Within rev-vdW-DF2, the reaction Ru(Me-amd)2(CO)2* → Ru(CH3NC(CH3)NCH2)(Me-amd)(CO)2* + H* on Ru(10-15) precovered with 5.9 O per nm² (1.69 nm² cell, Me-amd: N,N'-dimethylacetamidinate) (remark: this method missed its lab check on clean surfaces' barriers; the layer rearranges into a higher form than its reference, and a lower one may exist; the search may have missed a lower arrangement of the layer; it binds differently on the clean surface) is found to have an energy of the transition state less that on the clean surface, both relative to the gas of 2.15 eV.